DFT results

Calculations on monolayer α-In2Se3-type In2S2Se whose planes run S, In, Se, In, S from the bottom (lowest-energy structure from a 1×1 supercell search, polar-phase lattice, space group C2) with r²SCAN+rVV10 (remark: not checked against measurements; only roughly relaxed, and may have returned to the polar or another known form) yield an energy relative to the polar form of -71.00 meV per 5-atom cell, a magnitude of the electrostatic potential step across it of 0.00 V and a thickness between its outer atomic planes of 6.17 Å.

Calculations on α-In2Se3-like monolayer Al2Te3 (sixfold-coordinated metals with the central anion layer centred (AbCaB stacking), FE lattice constants) with HSE06 on r²SCAN+rVV10 geometries (remark: not checked against measurements) yield an energy relative to the polar form of 383.88 meV per 5-atom cell.